Simulation summary

When a vanadium atom occupying a Si lattice site paired with an interstitial F atom in 4H-silicon carbide (4H polytype, charge +1, spin 1/2, on the quasi-cubic site of Si, about C1 symmetry, nucleus: V with 1 F at 1.85 Å, 4 C at 1.91 to 2.14 Å and 3 Si at 2.52 to 2.57 Å, part of the defect and with the most spin) is calculated with DD-PBE0 on HSE06 geometries (remark: transition-metal guests' couplings missed their lab check; the orbital term is left out, and may be large), the isotropic ⁵¹V hyperfine coupling constant is -99.7 MHz and the b(⁵¹V) (A∥ = a + 2b) is -84.8 MHz. We ran PBEsol on HSE06 geometries on a vanadium atom occupying a Ti lattice site in tetragonal strontium titanate (I4/mcm, No. 140) (charge 0, spin 1/2, about C1 symmetry, nucleus: V with 6 O at 1.75 to 2.02 Å, part of the defect and with the most spin) (remark: transition-metal guests' couplings missed their lab check; some of the distortion may be the host's own; the orbital term is left out, and may be large) and found that its isotropic ⁵¹V hyperfine coupling constant is -90.6 MHz and its b(⁵¹V) (A∥ = a + 2b) is -78.5 MHz.